With HSE, we obtain for ordered Zr0.5Ti1.5N(010) surface [Amm2] (6.9 Å thick film) a WF of 3.59 eV.
With r2SCAN-L, we obtain for TiCo [Pm-3m] an electronic DOS in a window of about ±0.4 eV centered on the Fermi energy of 0.789 states/eV per atom, a near-EF spin polarization of 51.19 % and a maximum site-projected spin moment of 1.046 Bohr magnetons.
With r2SCAN+rVV10, we obtain for Sr2PbGe2(100) surface [Cmmm] (8.1 Å thick film) a WF of 3.23 eV.
Calculations on ordered AlP0.6As0.4(010) surface [Cm] (7.8 Å thick film) with HISS yield a calculated minimum vertical band gap of 2.465 eV.
With PET-MAD-S 1.6+D3(BJ) (machine-learned potential), we obtain for a sheet of ThSe2Cl2 [C2/m] (thickness 1 layer) a formation energy from the elements of -1.86 eV atom⁻¹.
Calculations on Y2CrMoCSi2 [Cm] with r2SCAN+rVV10 (remark: doubtful: it includes the strain energy of another functional's geometry) yield a formation energy from the elements of -0.64 eV atom⁻¹.
Calculations on Cr23C6 [Fm-3m] with HISS yield an electronic DOS in a window of about ±0.4 eV centered on the Fermi energy of 0.486 states/eV per atom.
With LDA, we obtain for Ta substituting for Zr (8-fold site) in Zr4MnRh3 [P4/mmm] (1 in 16) (remark: doubtful: it includes the strain energy of another functional's geometry) a substitution energy of 1.09 eV.
With GGA-PBEsol, we obtain for Y3NiIn2Ga3(10-10) surface [P-62m] (12.3 Å thick film) an electronic DOS in a window of about ±0.2 eV centered on the Fermi energy of 0.574 states/eV per atom.
Calculations on a Ge-on-Pd substitution in delta-Pd2Al3 (x_Ge = 5.56%) with r2SCAN+D3(BJ)-ATM yield an electronic DOS in a window of about ±0.4 eV centered on the Fermi energy of 0.202 states/eV per atom.
With LC-ωPBE, we obtain for ordered ZnSe0.25Te0.75 [P3m1] a calculated largest Eg near the Fermi energy of 6.051 eV and a calculated electronic gap between occupied and empty levels of 6.051 eV.
Calculations on a neutral vacancy on the Gd sublattice in MgGd3AlS7 [P6_3] (cell size N_atoms = 24) with HSE (remark: doubtful) yield a net spin magnetisation per cell of 32.5 Bohr magnetons and a maximum site-projected spin moment of 6.872 Bohr magnetons.
With GGA-PBEsol, we obtain for Ba2Rh2Zn(11-20) surface [R-3m] (8.9 Å thick film) an electronic DOS in a window of about ±0.2 eV centered on the Fermi energy of 0.656 states/eV per atom.
With r²SCAN, we obtain for a neutral Cr-on-Al antisite defect in CrPt2Al [P4/mmm] (cell size N_atoms = 32) an average nearest-neighbor outward relaxation at the defect site of 0.013 Å and a largest atomic shift in the host crystal of 0.018 Å.
Calculations on LaYRu2Pb2Si2 [P-1] with HSE yield a formation energy from the elements of -0.77 eV atom⁻¹.
Calculations on a neutral vacancy on the Hg sublattice (site 1 of 2) in ordered Cd0.6Hg0.4Te [Cm] (30-atom supercell, elemental reference states) with r²SCAN (remark: doubtful) yield a ΔEf of 1.87 eV.
With r²SCAN, we obtain for a Na-on-Ti substitution in ilmenite-type zinc metatitanate (1 out of 8) a unit cell dimension a of 5.104 Å, a cell parameter along the c axis of 13.99 Å, an average distance from the impurity site to the 6 nearest atoms of 2.306 Å and a volumetric strain based on volume per atom of 2.152 %.
Calculations on Cs2BaSn2S4(010) surface [C2/m] (6.2 Å thick film) with HSE yield a calculated band gap Eg of 2.40 eV.
With PET-OMAD-S (machine-learned potential), we obtain for LaSc5Al4(101) surface [P4/mmm] (13.2 Å thick film) a specific surface energy of 1.33 J/m2.
With evGW0@r2SCAN, we obtain for a Bi-on-As substitution (site 2 of 3) in Ga4Al2PAs5 [R3] (1 out of 20) a calculated largest Eg near the Fermi energy of 1.658 eV and a calculated electronic gap between occupied and empty levels of 1.658 eV.
Calculations on a (10-11) film of Ba2Sr7 (parent-cubic {811} orientation, thickness of about 10 Å, with replacement of the outermost strontium by europium) with HISS (remark: doubtful: this k-mesh is coarse for a metal) yield a WF of 2.49 eV.
With r²SCAN, we obtain for Au2Cu2Sn(100) surface [P4/mbm] (6.9 Å thick film) (remark: doubtful) a WF of 4.25 eV.
Calculations on CdHgZn3Se5 [Imm2] with LDA yield a me* of 0.04 m_e.
Calculations on an Y-on-Sc substitution in ScGeSe [P4/nmm] (x_Y = 25%) with HISS yield an electronic DOS in a window of about ±0.4 eV centered on the Fermi energy of 0.229 states/eV per atom.